DFT results

HSE06 hybrid DFT run on rhombohedral KNa2Cu3P2 in R-3m finished: calculated widest DOS gap near the Fermi level E_F = 1.352 eV, calculated E_LUMO − E_HOMO = 1.352 eV